Calculated properties

Compound  Space group  Functional  Result
PrMgGa  P-62m, no. 189  r2SCAN meta-GGA  density 5.28 g/cm³; energy above the convex hull of competing phases -54 meV atom⁻¹; DOS at the Fermi level 0.13 per eV per atom
ZnAc2O4  I4/mmm  r2SCAN meta-GGA  density 8.62 g/cm³; energy above the convex hull of competing phases 77 meV atom⁻¹; crystal binding energy relative to isolated atoms 5.80 eV atom⁻¹